Computed values

glassy InGaZnO$_{4}$, Zn atom (bonded to 4 O; to 5 O without the defect; 2.92 Å from the defect) at interstitial H (charge +1; as a hydroxyl; nearest metals Zn at 2.4 Å, Zn at 2.5 Å, Zn at 2.6 Å, In at 2.7 Å and Zn at 2.9 Å); LAK on r2SCAN geometries (remark: such values missed their lab check; a learned potential made the glass; includes a lasting rearrangement of the glass); quadrupole coupling C_Q of ⁶⁷Zn 22.3 MHz